Calculated properties

Compound & Space group & Theory & Result \\
\hline
CoAlF5 & Immm & PBEsol+DMFT & largest persistent d-electron local moment in the paramagnet 2.956 μ_B; largest instantaneous d-electron local moment 2.965 μ_B \\
BeCd$_2$Te$_3$ & P3m1 & HSE06 hybrid DFT & computed energy band gap 1.90 eV \\